{"compound": "zinc-blende indium monoarsenide", "system": "nickel at an interstitial site", "method": "DD-RSH-CAM", "remark": "a lower state may be missing; spin-orbit coupling matters here, and is left out; less sure for a partly filled d or f shell; this method missed its lab check", "ε(+2/+1) − Ev [eV]": 0.33, "Ec − ε(+2/+1) [eV]": 0.21}
{"compound": "4H-carborundum", "space_group": "P6₃mc", "system": "complex of an arsenic-on-silicon substitution and a vacant silicon site, Si_k–Si_k site pair, M(q = -1) = 2 μ_B, M(q = -2) = 1 μ_B", "method": "HSE06", "remark": "the spin is unsure", "ε(-1/-2) − Ev [eV]": 2.30, "Ec − ε(-1/-2) [eV]": 0.84}
{"compound": "hafnon (hafnium(IV) silicate)", "system": "complex of an aluminum-on-silicon substitution and a titanium-on-hafnium substitution, ground-state configuration in each charge state", "method": "HSEsol", "remark": "not checked against measurements", "ε(0/-1) − Ev [eV]": 0.65, "pressure coefficient of the (0/-1) charge transition level with respect to the valence band edge [meV/GPa]": -1, "pressure derivative of the (0/-1) level depth below the conduction-band minimum [meV/GPa]": 24}
{"compound": "hexagonal lanthanum sesquioxide", "system": "cobalt-on-lanthanum substitution, N↑ − N↓ equivalent to 4 μB at q = 0 and 3 μB at q = -1", "method": "DD-r²SCAN", "ε(0/-1) − Ev [eV]": 2.55, "Ec − ε(0/-1) [eV]": 3.49}
{"compound": "wurtzite gallium mononitride", "system": "complex of an iron-on-gallium substitution and a lithium-on-gallium substitution, ground-state configuration in each charge state", "method": "HSE06", "remark": "its two charges lie on unlike sites or axes; not checked against measurements", "ε(-1/-2) − Ev [eV]": 1.36, "pressure coefficient of the (-1/-2) charge transition level with respect to the valence band edge [meV/GPa]": 4, "pressure derivative of the (-1/-2) level depth below the conduction-band minimum [meV/GPa]": 34}
{"compound": "ordered Hf₀.₅Zr₀.₅O₂", "space_group": "Pc", "system": "lanthanum-on-hafnium substitution, N↑ − N↓ equivalent to 1 μB at q = 0 and 0 μB at q = -1", "method": "HISS", "remark": "the same atoms are lower as another defect; this method missed its lab check", "ε(0/-1) − Ev [eV]": 1.17, "Ec − ε(0/-1) [eV]": 5.33}
{"compound": "rhombohedral LaAlO3", "space_group": "R-3c", "system": "Y on Al's site", "method": "r²SCAN with HSE06 band edges + a polaron self-interaction correction", "remark": "r2SCAN misplaces the host's 4f levels; less sure for a partly filled d or f shell; the host's gap may be too narrow", "ε(+1/0) − Ev [eV]": 0.68, "Ec − ε(+1/0) [eV]": 4.64}
{"compound": "cubic gallium monoarsenide", "system": "complex of a silicon-on-arsenic substitution and a vacant gallium site, N↑ − N↓ equivalent to 0 μB at q = -2 and 1 μB at q = -3", "method": "HISS", "remark": "the pair isn't bound at some charges; this method missed its lab check", "ε(-2/-3) − Ev [eV]": 1.34, "Ec − ε(-2/-3) [eV]": 0.38}
{"compound": "Ca_W in free-standing monolayer 2H-WSe₂", "method": "HSE06", "remark": "a charge is only barely stable; such values missed their lab check", "ε(+1/0) − Ev [eV]": 0.04, "Ec − ε(+1/0) [eV]": 2.04, "ε(+1/0) − E_vac [eV]": -5.44}
{"compound": "monoclinic gallium sesquioxide", "system": "complex of hydrogen at an interstitial site and a native oxygen interstitial, total spin moment of 1 μB in the 0 charge state and 0 μB in the -1 charge state, with a metastable structure in the -1 charge state", "method": "HISS", "remark": "one charge is never the lowest (negative U); this method missed its lab check", "ε(0/-1) − Ev [eV]": 3.07, "Ec − ε(0/-1) [eV]": 2.32}
{"compound": "ordered Sc₀.₁₂₅Al₀.₈₇₅N", "space_group": "Cm", "system": "manganese-on-scandium substitution, ordered alloy", "method": "HSE06", "remark": "less sure for a partly filled d or f shell; the host's gap may be too narrow; this method missed its lab check", "ε(+2/+1) − Ev [eV]": 1.05, "Ec − ε(+2/+1) [eV]": 4.29, "ε(+1/0) − Ev [eV]": 1.64, "Ec − ε(+1/0) [eV]": 3.71, "ε(0/-1) − Ev [eV]": 2.49, "Ec − ε(0/-1) [eV]": 2.85}
{"compound": "ordered AlSb₀.₅As₀.₅", "space_group": "P4̄m2", "system": "tin-on-antimony substitution, ordered alloy", "method": "DD-RSH-CAM", "remark": "spin-orbit coupling matters here, and is left out; this method missed its lab check", "ε(0/-1) − Ev [eV]": 0.59, "Ec − ε(0/-1) [eV]": 0.83}